| crystal | case | theory | OH adsorption energy (HSE06) [eV] |
|---|---|---|---|
| alpha-La2O9W2 | (100) surface plane | the study of adsorption in HSE06 (starting from r2SCAN's structures) | 2.46 |